At the r²SCAN+rVV10 level, amorphous Ti75La25 oxide (remark: a learned potential made the glass) shows a specific heat capacity in the harmonic approximation at 500 K of 0.633 J/(g K) and a specific heat capacity in the harmonic approximation at 600 K of 0.655 J/(g K). According to r²SCAN+rVV10, glassy Se-Ge-As (31 at.% Ge and 28 at.% As, balance Se) (remark: a learned potential made the glass) has a specific heat capacity in the harmonic approximation at 500 K of 0.322 J/(g K) and a specific heat capacity in the harmonic approximation at 600 K of 0.324 J/(g K). According to r²SCAN+rVV10, amorphous WO3 (remark: a learned potential made the glass; the cells have voids) has a specific heat capacity in the harmonic approximation at 100 K of 0.144 J/(g K), a specific heat capacity in the harmonic approximation at 150 K of 0.203 J/(g K), a specific heat capacity in the harmonic approximation at 200 K of 0.248 J/(g K), a specific heat capacity in the harmonic approximation at 250 K of 0.282 J/(g K), a specific heat capacity in the harmonic approximation at 300 K of 0.309 J/(g K) and a specific heat capacity in the harmonic approximation at 400 K of 0.347 J/(g K). At the r²SCAN+rVV10 level, glassy Si35.1Y2.2O40.7N21.9 (remark: a learned potential made the glass) shows a specific heat capacity in the harmonic approximation at 500 K of 0.911 J/(g K) and a specific heat capacity in the harmonic approximation at 600 K of 0.974 J/(g K). According to r²SCAN+rVV10, glassy Se-Ge-In (19 at.% Ge and 11 at.% In, balance Se) (remark: a learned potential made the glass) has a specific heat capacity in the harmonic approximation at 500 K of 0.299 J/(g K) and a specific heat capacity in the harmonic approximation at 600 K of 0.301 J/(g K). According to r²SCAN+rVV10, glassy B:H (32 at.% H, 1.469 g/cm3) (remark: a learned potential made the glass) has a specific heat capacity in the harmonic approximation at 100 K of 0.221 J/(g K), a specific heat capacity in the harmonic approximation at 150 K of 0.459 J/(g K), a specific heat capacity in the harmonic approximation at 200 K of 0.754 J/(g K), a specific heat capacity in the harmonic approximation at 250 K of 1.06 J/(g K), a specific heat capacity in the harmonic approximation at 300 K of 1.34 J/(g K) and a specific heat capacity in the harmonic approximation at 400 K of 1.79 J/(g K). According to r2SCAN meta-GGA, amorphous Ni50B38Ta12 (remark: a learned potential made the glass) has a specific heat capacity in the harmonic approximation at 500 K of 0.414 J/(g K) and a specific heat capacity in the harmonic approximation at 600 K of 0.424 J/(g K). According to r²SCAN+rVV10, glassy hafnium aluminum zirconium oxide (Hf0.53Al0.25Zr0.22O1.875) (remark: a learned potential made the glass) has a specific heat capacity in the harmonic approximation at 500 K of 0.417 J/(g K) and a specific heat capacity in the harmonic approximation at 600 K of 0.433 J/(g K). At the r²SCAN+rVV10 level, glassy Si0.795C0.148N0.057:H (12 at.% H, 2.350 g/cm3) (remark: a learned potential made the glass) shows a specific heat capacity in the harmonic approximation at 100 K of 0.263 J/(g K), a specific heat capacity in the harmonic approximation at 150 K of 0.437 J/(g K), a specific heat capacity in the harmonic approximation at 200 K of 0.579 J/(g K), a specific heat capacity in the harmonic approximation at 250 K of 0.687 J/(g K), a specific heat capacity in the harmonic approximation at 300 K of 0.769 J/(g K) and a specific heat capacity in the harmonic approximation at 400 K of 0.877 J/(g K). According to r²SCAN+rVV10, glassy Te-S-Ag-Ge (20 at.% S, 15 at.% Ag and 9 at.% Ge, balance Te) (remark: a learned potential made the glass) has a specific heat capacity in the harmonic approximation at 500 K of 0.244 J/(g K) and a specific heat capacity in the harmonic approximation at 600 K of 0.245 J/(g K). According to r²SCAN+rVV10, glassy Se-Ge-Te (24 at.% Ge and 11 at.% Te, balance Se) (remark: a learned potential made the glass) has a specific heat capacity in the harmonic approximation at 500 K of 0.295 J/(g K) and a specific heat capacity in the harmonic approximation at 600 K of 0.297 J/(g K). At the r²SCAN+rVV10 level, glassy lanthanum lead hafnium bismuth oxide (La0.5Pb0.19Hf0.17Bi0.14O1.49) (remark: a learned potential made the glass) shows a specific heat capacity in the harmonic approximation at 100 K of 0.146 J/(g K), a specific heat capacity in the harmonic approximation at 150 K of 0.199 J/(g K), a specific heat capacity in the harmonic approximation at 200 K of 0.234 J/(g K), a specific heat capacity in the harmonic approximation at 250 K of 0.258 J/(g K), a specific heat capacity in the harmonic approximation at 300 K of 0.274 J/(g K) and a specific heat capacity in the harmonic approximation at 400 K of 0.293 J/(g K). According to r²SCAN+rVV10, glassy tin aluminum gallium oxide (Sn0.51Al0.3Ga0.19O1.755) (remark: a learned potential made the glass) has a specific heat capacity in the harmonic approximation at 500 K of 0.546 J/(g K) and a specific heat capacity in the harmonic approximation at 600 K of 0.567 J/(g K). At the r2SCAN meta-GGA level, non-crystalline Co-B-Ti (20 at.% B and 5 at.% Ti, balance Co) (remark: a learned potential made the glass) shows a specific heat capacity in the harmonic approximation at 100 K of 0.230 J/(g K), a specific heat capacity in the harmonic approximation at 150 K of 0.325 J/(g K), a specific heat capacity in the harmonic approximation at 200 K of 0.382 J/(g K), a specific heat capacity in the harmonic approximation at 250 K of 0.418 J/(g K), a specific heat capacity in the harmonic approximation at 300 K of 0.442 J/(g K) and a specific heat capacity in the harmonic approximation at 400 K of 0.469 J/(g K). At the r2SCAN meta-GGA level, non-crystalline Co-B (15 at.% B, balance Co) (remark: a learned potential made the glass) shows a specific heat capacity in the harmonic approximation at 500 K of 0.458 J/(g K) and a specific heat capacity in the harmonic approximation at 600 K of 0.465 J/(g K). According to r²SCAN+rVV10, amorphous Hf56Ti44 oxide (remark: a learned potential made the glass) has a specific heat capacity in the harmonic approximation at 500 K of 0.433 J/(g K) and a specific heat capacity in the harmonic approximation at 600 K of 0.448 J/(g K).